Calculated properties

At the r2SCAN ΔSCF on HSE06 geometries level, a Si atom (bonded to 1 H at 1.45 Å and 3 O at 1.62 to 1.65 Å; bonded to the added H; 1.9 Å into the amorphous SiO2 from the interface) at a regular Si-Si bond with added 2 H (charge 0; 1.2 Å into the amorphous SiO2 from the interface) in a stack of SiO2 on Si(001) (remark: atoms' shifts narrowly missed their lab check; one small model of the interface; the frozen core made Si's shifts 12% too large in test molecules; includes this model's interface dipole) shows a BE(Si 2p) − mean BE(Si 2p inside defect-free Si) of 3.30 eV.